crystal & case & theory & remark & result \\
\hline
a-In-Ga-O (cation ratio In:Ga = 1:5) & Ga atom (neighbours O at 1.89, 1.90, 1.93 and 2.20 Å; H at 1.55 Å; nearest metal Ga at 2.69 Å; 1.55 Å from the defect) at an O vacancy holding one H (charge -1; as H on metal; the missing O was bonded to 3 Ga; nearest metals Ga at 2.1 Å, Ga at 2.2 Å, Ga at 2.3 Å, Ga at 3.1 Å and Ga at 3.7 Å) & LAK on r2SCAN geometries & such values missed their lab check; a learned potential made the glass; metals trap two of the electrons, and in HSE06 such forms are almost never as stable as charge +1; includes a lasting rearrangement of the glass & ⁷¹Ga NMR quadrupolar coupling parameter C_Q -30.6 MHz; EFG asymmetry parameter η 0.52 \\
a-In–Ga–Zn–O with cation ratio In:Ga:Zn = 1:3:6 & Ga atom (bonded to 4 O; 3.23 Å from the defect) at an O vacancy (charge 0; the missing O was bonded to 1 Ga and 3 Zn; nearest metals Zn at 2.1 Å, Zn at 2.1 Å, Zn at 2.5 Å, Ga at 2.6 Å and Ga at 3.1 Å) & LAK on r2SCAN geometries & such values missed their lab check; a learned potential made the glass & ⁷¹Ga NMR quadrupolar coupling parameter C_Q 14.5 MHz \\
a-In–Ga–Zn–O with cation ratio In:Ga:Zn = 2:1:1 & Ga atom (bonded to 6 O at 1.87 to 2.24 Å), defect-free, quenched sample 1 & HSE06 on r2SCAN geometries & such values missed their lab check; a learned potential made the glass & ⁷¹Ga NMR quadrupolar coupling parameter C_Q 8.4 MHz \\
a-In–Ga–Zn–O with cation ratio In:Ga:Zn = 1:3:2 & Ga atom (bonded to 4 O at 1.81 to 1.85 Å), defect-free, quenched sample 7 & r²SCAN & such values missed their lab check; a learned potential made the glass; the sign means little, as η is near 1 & ⁷¹Ga NMR quadrupolar coupling parameter C_Q -8.0 MHz; EFG asymmetry parameter η 0.92 \\
a-In-Ga-O (cation ratio In:Ga = 3:1) & Ga atom (bonded to 4 O; 2.95 Å from the defect) at an O vacancy holding one H (charge +1; as H on metal; the missing O was bonded to 2 In and 1 Ga; nearest metals Ga at 1.8 Å, In at 2.6 Å, In at 2.6 Å, Ga at 2.9 Å and In at 3.6 Å) & r²SCAN & such values missed their lab check; a learned potential made the glass; the sign means little, as η is near 1 & ⁷¹Ga NMR quadrupolar coupling parameter C_Q -9.4 MHz; EFG asymmetry parameter η 0.98 \\
amorphous InGaZnO4 (cooled at 3 K/ps) & Ga atom (bonded to 4 O; 1.87 Å from the defect) at an O vacancy (charge +2; the missing O was bonded to 2 Ga and 1 Zn; nearest metals Ga at 1.9 Å, Ga at 2.0 Å, Zn at 2.7 Å, Zn at 2.8 Å and Zn at 3.2 Å) & HSE06 on r2SCAN geometries & such values missed their lab check; a learned potential made the glass & ⁷¹Ga NMR quadrupolar coupling parameter C_Q 25.6 MHz \\
a-Ga-Zn-O (cation ratio Ga:Zn = 5:1) & Ga atom (bonded to 4 O; to 5 O without the defect; 2.61 Å from the defect) at interstitial H (charge -1; as a hydroxyl; nearest metals Ga at 2.5 Å, Ga at 2.6 Å, Ga at 2.6 Å, Ga at 2.7 Å and Ga at 2.8 Å) & r²SCAN & such values missed their lab check; a learned potential made the glass; metals trap two of the electrons, and in HSE06 such forms are almost never as stable as charge +1 & ⁷¹Ga NMR quadrupolar coupling parameter C_Q -20.4 MHz; EFG asymmetry parameter η 0.46 \\
a-In–Ga–Zn–O with cation ratio In:Ga:Zn = 2:3:1 & Ga atom (bonded to 4 O; 3.98 Å from the defect) at an O vacancy holding one H (charge +1; as H on metal; the missing O was bonded to 2 In, 1 Ga and 1 Zn; nearest metals Ga at 1.8 Å, In at 2.1 Å, Zn at 2.5 Å, In at 2.5 Å and In at 3.6 Å) & r²SCAN & such values missed their lab check; a learned potential made the glass & ⁷¹Ga NMR quadrupolar coupling parameter C_Q 12.5 MHz; EFG asymmetry parameter η 0.46 \\
amorphous In-Ga-Zn oxide (In:Ga:Zn = 2:1:2) & Ga atom (bonded to 5 O at 1.86 to 2.06 Å), defect-free, quenched sample 3 & r²SCAN & such values missed their lab check; a learned potential made the glass & ⁷¹Ga NMR quadrupolar coupling parameter C_Q -12.7 MHz; EFG asymmetry parameter η 0.76 \\
a-In-Ga-O (cation ratio In:Ga = 1:2) & Ga atom (bonded to 5 O; 3.96 Å from the defect) at an O vacancy holding two H (charge +2; as one H on metal and a hydroxyl; the missing O was bonded to 4 Ga; nearest metals Ga at 1.8 Å, Ga at 2.0 Å, Ga at 2.2 Å, Ga at 2.2 Å and Ga at 3.3 Å) & r²SCAN & such values missed their lab check; a learned potential made the glass; the sign means little, as η is near 1 & ⁷¹Ga NMR quadrupolar coupling parameter C_Q 22.9 MHz; EFG asymmetry parameter η 0.91 \\
amorphous Ga2O3 (a-Ga2O3) & Ga atom (bonded to 5 O; 3.81 Å from the defect) at an O vacancy (charge +2; the missing O was bonded to 3 Ga; nearest metals Ga at 2.6 Å, Ga at 2.8 Å, Ga at 2.8 Å, Ga at 3.0 Å and Ga at 3.2 Å) & LAK on r2SCAN geometries & such values missed their lab check; a learned potential made the glass; the sign means little, as η is near 1 & ⁷¹Ga NMR quadrupolar coupling parameter C_Q 11.5 MHz \\
a-In–Ga–Zn–O with cation ratio In:Ga:Zn = 1:4:1 & Ga atom (bonded to 4 O; 2.86 Å from the defect) at interstitial H (charge +1; as a hydroxyl; nearest metals Ga at 2.4 Å, Ga at 2.6 Å, In at 2.6 Å, Ga at 2.8 Å and Ga at 2.9 Å) & HSE06 on r2SCAN geometries & such values missed their lab check; a learned potential made the glass; includes a lasting rearrangement of the glass & ⁷¹Ga NMR quadrupolar coupling parameter C_Q 26.4 MHz \\
amorphous Ga-Zn oxide (Ga:Zn = 1:1) & Ga atom (bonded to 4 O; 3.87 Å from the defect) at an O vacancy (charge 0; the missing O was bonded to 2 Ga and 1 Zn; nearest metals Zn at 1.6 Å, Ga at 1.6 Å, Ga at 2.7 Å, Zn at 3.7 Å and Ga at 3.7 Å) & r²SCAN & such values missed their lab check; a learned potential made the glass & ⁷¹Ga NMR quadrupolar coupling parameter C_Q -15.7 MHz; EFG asymmetry parameter η 0.67 \\
a-In-Ga-O (cation ratio In:Ga = 2:1) & Ga atom (bonded to 4 O; 2.31 Å from the defect) at interstitial H (charge +1; as a hydroxyl; nearest metals Ga at 2.3 Å, Ga at 2.5 Å, In at 2.7 Å, In at 3.1 Å and In at 3.3 Å) & HSE06 on r2SCAN geometries & such values missed their lab check; a learned potential made the glass; includes a lasting rearrangement of the glass & ⁷¹Ga NMR quadrupolar coupling parameter C_Q -20.1 MHz \\
a-In–Ga–Zn–O with cation ratio In:Ga:Zn = 2:2:1 & Ga atom (bonded to 4 O at 1.81 to 1.90 Å) (the lower in coupling of 2 such), defect-free, quenched sample 3 & r²SCAN & such values missed their lab check; a learned potential made the glass & ⁷¹Ga NMR quadrupolar coupling parameter C_Q 16.5 MHz; EFG asymmetry parameter η 0.68 \\
a-In–Ga–Zn–O with cation ratio In:Ga:Zn = 1:2:1 & Ga atom (bonded to 4 O at 1.77 to 1.90 Å), defect-free, quenched sample 4 & HSE06 on r2SCAN geometries & such values missed their lab check; a learned potential made the glass & ⁷¹Ga NMR quadrupolar coupling parameter C_Q 25.4 MHz \\